Computed values

B4P2AsSb (#160), (11-20) surface, 5.1 Å thick film
functional: HISS
remark: doubtful: it includes the strain energy of another functional's geometry
surface energy: 1.65 J m⁻²

Sr2NF (Fd-3m), (001) surface, 13.2 Å film
functional: DFT (PBEsol)
surface energy: 0.51 J m⁻²